Calculated properties

Sr2PdO3 (Immm, no. 71), neutral native strontium interstitial, 30 atoms per supercell; r2SCAN; maximum change in position of a host atom: 0.603 Å
fcc elemental tin, neutral hydrogen interstitial, 27 atoms per supercell; PBE; maximum change in position of a host atom: 0.138 Å
graphite (carbon) (P6_3/mmc, no. 194), neutral hydrogen interstitial, 36 atoms per supercell; rVV10; maximum change in position of a host atom: 0.292 Å
δ-WN (P-6m2), neutral O interstitial, 36-atom cell; PBEsol; maximum change in position of a host atom: 0.531 Å
ordered Cd0.5Zn0.5Te (P3m1, no. 156), neutral oxygen interstitial, 36 atoms per supercell; PBE; maximum change in position of a host atom: 0.537 Å
InBP2 (R3m, no. 160), neutral phosphorus vacancy (4-fold site), 28 atoms per supercell; PBEsol; maximum change in position of a host atom: 0.417 Å
Ga2AlP3 (P3m1, no. 156), neutral native gallium interstitial, 36 atoms per supercell; PBEsol; maximum change in position of a host atom: 0.139 Å
Si2CGe (P3m1, no. 156), neutral lithium interstitial, 32 atoms per supercell; PBE; maximum change in position of a host atom: 0.174 Å
Mg3ZnSi4N8 (P1, no. 1), neutral nitrogen vacancy (site 4 of 8), 32 atoms per supercell; PBEsol; maximum change in position of a host atom: 0.147 Å
cuprous sulfate (Fddd, no. 70), neutral oxygen vacancy, 28 atoms per supercell; r2SCAN+D3(BJ); maximum change in position of a host atom: 0.281 Å
sulvanite-type copper tantalum sulfide (P-43m, no. 215), neutral hydrogen interstitial, 32 atoms per supercell; r2SCAN; maximum change in position of a host atom: 0.491 Å
rhombohedral BiAlO3, neutral oxygen vacancy, 40 atoms per supercell; PBEsol; maximum change in position of a host atom: 0.397 Å
NbWSSe3 (P3m1, no. 156), neutral native tungsten interstitial, 24 atoms per supercell; PBE+D3(BJ); maximum change in position of a host atom: 0.163 Å
platinum digermanide (Pnnm, no. 58), neutral native platinum interstitial, 24 atoms per supercell; PBEsol; maximum change in position of a host atom: 0.594 Å
CaF2-type cobalt disilicide, neutral native silicon interstitial, 24 atoms per supercell; PBEsol; maximum change in position of a host atom: 1.938 Å
Al2InGaO6 (P-3m1, no. 164), neutral native oxygen interstitial, 30 atoms per supercell; PBE; maximum change in position of a host atom: 0.711 Å
CuAu7 (Fm-3m, no. 225), neutral nitrogen interstitial, 32 atoms per supercell; r2SCAN; maximum change in position of a host atom: 0.265 Å
Ga4As3N (P-43m, no. 215), neutral gallium vacancy, 32 atoms per supercell; PBE; maximum change in position of a host atom: 0.382 Å
ordered Ge1.5Si1.5N4 (P-6, no. 174), neutral hydrogen interstitial, 28 atoms per supercell; PBE; maximum change in position of a host atom: 0.600 Å
WMoSe4 (P-3m1), neutral H interstitial, 36-atom cell; r2SCAN+D3(BJ); maximum change in position of a host atom: 0.050 Å
ordered ThSi0.5Ge0.5 (Pmc2_1, no. 26), neutral native germanium interstitial, 32 atoms per supercell; r2SCAN; maximum change in position of a host atom: 0.563 Å
ordered Ta0.5Nb0.5C (R-3m, no. 166), neutral hydrogen interstitial, 28 atoms per supercell; PBEsol; maximum change in position of a host atom: 0.155 Å
ordered PbCl0.5I1.5 (P3m1, no. 156), neutral hydrogen interstitial, 36 atoms per supercell; PBE+D3(BJ); maximum change in position of a host atom: 0.258 Å
ordered Sn0.5Ge0.5 (P-3m1, no. 164), neutral boron interstitial, 36 atoms per supercell; LDA; maximum change in position of a host atom: 0.634 Å
La3AgSiS7 (P6_3, no. 173), neutral argon interstitial, 24 atoms per supercell; r2SCAN; maximum change in position of a host atom: 0.899 Å
Hf6O (P-31c, no. 163), neutral native oxygen interstitial, 42 atoms per supercell; r2SCAN; maximum change in position of a host atom: 0.015 Å
HfZrCN (P3m1, no. 156), neutral hydrogen interstitial, 36 atoms per supercell; PBEsol; maximum change in position of a host atom: 0.047 Å
InGa2SbAs2 (P3m1), neutral Ga interstitial, 24-atom cell; LDA; maximum change in position of a host atom: 0.140 Å
elemental silicon, neutral native silicon interstitial, 32 atoms per supercell; PBE; maximum change in position of a host atom: 0.112 Å
Hf2GeSiO8 (I-4, no. 82), neutral oxygen vacancy (next to 1 Ge), 24 atoms per supercell; PBE; maximum change in position of a host atom: 0.341 Å
θ-aluminium oxide (C2/m, no. 12), neutral hydrogen interstitial, 60 atoms per supercell; PBE; maximum change in position of a host atom: 0.076 Å
HfZr4CN4 (Cm), neutral C interstitial, 30-atom cell; PBE; maximum change in position of a host atom: 1.358 Å